DFT results

Zr2AgAl [I4/mmm], (100) surface, 4.3 Å film / DFT (PBEsol) / WF 3.7 eV
Al3Nb5 [I4/mcm], (1 0 1) face, 11.3-Å-thick slab / r2SCAN meta-GGA / WF 4.1 eV
IrRu2O6, thin (0001)-oriented layer, slab thickness ca. 8 Å, Miller indices {111} in the underlying cubic lattice, Se substitution at the outermost O positions / PBEsol+SOC / WF 5.2 eV
Al2Ni [I4/mmm], (1 0 0) face, 6.0-Å-thick slab / mBEEF / WF 4.6 eV
Cu5AgPt4, thin (101)-oriented layer, ~8 Å slab cut parallel to the {501} planes of the tetragonal parent structure / DFT (PBEsol) / WF 5.0 eV
TiPt3Si6 [P3m1], (11-20) surface, 7.6 Å film / v2-sregTM / WF 4.8 eV
Sn3NiPt2La3 [P-62m], (10-10) face, 19.7-Å-thick slab / HSEsol / WF 2.9 eV
Ga3IrMg3Ge2 [P-62m], (10-10) face, 5.9-Å-thick slab / MGGAC (remark: doubtful) / WF 4.4 eV